Compound & Case & Theory & Remark & Result \\
\hline
amorphous SiO2 with 4.1 OH per nm² & etch step (*O)2SiF(OH) + HCl(g) → (*O)2SiClF + H2O(g) (HCl replacing OH), at a site where one Si atom starts bonded to F at 1.59, O at 1.59, O at 1.61, O at 1.63 Å, 1.45 nm² cell & ωB97M-V//r²SCAN+rVV10 & not checked against measurements; one patch of a glass that a learned potential made; one site of one small amorphous model; the reference surface relaxed to a lower form; the surface is metastable, as it has a lower form & adsorption energy E$_{ads}$ prior to reaction, with negative values for exothermic adsorption -0.31 eV; ΔE (separated reactants → separated products) 0.29 eV; energy change from the separated reactants to the products as adsorbed, desorption not included -0.23 eV; energy of the desorbed gaseous product relative to its adsorbed state 0.52 eV \\
H-Si(111) surface & reaction AsH3(g) + H* → AsH2* + H2(g) (exchange with a surface group; the two bonds swap partners) at a surface Si atom, in-plane supercell area of 1.15 nm² & HSE06-D3(BJ)//r²SCAN+rVV10 & not checked against measurements & binding energy of the reactant to the surface (negative if bound) -0.23 eV; reaction energy with reactants and products at infinite separation -0.55 eV; net energy change for adsorption plus surface reaction, starting from separated reactants and excluding product desorption -0.61 eV; energy change on desorption of the product molecule (adsorbed → gas) 0.06 eV \\